DFT results

crystal  space group  case  method  calculated widest gap near the Fermi level [eV]  calculated gap between filled and empty levels [eV]
Cd4Zn4SSe7  Pm  -  PBEsol  0.752  0.752
CaAg2SnS4  I-42m  Cl substituting for S, 1 in 16  r2SCAN  1.055  0.000